1. cubic BaSnO3(100) with a hexagonal NbAu2(11-20) overlayer: r²SCAN+rVV10 (remark: this method failed a lab check: work of separation) ideal work of separation (W_sep) 2.67 J/m²
2. tetragonal Ca4Sb2O(001) with a cubic Li2S(111) overlayer: r²SCAN+rVV10 ideal work of separation (W_sep) 0.487 J/m², shortest film–substrate distance 2.80 Å, interface dipole Δ -0.885 eV